Computed values

Q: What does hybrid DFT (HSE06) give for Y2BiSbO7 (Imma)?
A: The calculated band gap is 3.87 eV.